PBEsol run on Co2CeP2 (space group I4/mmm) finished: base-10 logarithm of the Kondo temperature in K = 3.6, Ce 4f⁰ weight in the Kondo model = 37 %, mean hybridisation ⟨Δ_4f⟩ from −3 to 0 eV relative to EF = 146 meV
PBEsol run on Co5CeP3 (space group Cmcm) finished: base-10 logarithm of the Kondo temperature in K = 3.3, Ce 4f⁰ weight in the Kondo model = 26 %, mean hybridisation ⟨Δ_4f⟩ from −3 to 0 eV relative to EF = 144 meV
PBEsol run on ScCeSb (space group I4/mmm) finished: base-10 logarithm of the Kondo temperature in K = -0.6, Ce 4f⁰ weight in the Kondo model = 1 %, mean hybridisation ⟨Δ_4f⟩ from −3 to 0 eV relative to EF = 58 meV
PBEsol run on CuCe2Si3 (space group P6/mmm) finished: base-10 logarithm of the Kondo temperature in K = 1.1, Ce 4f⁰ weight in the Kondo model = 2 %, mean hybridisation ⟨Δ_4f⟩ from −3 to 0 eV relative to EF = 81 meV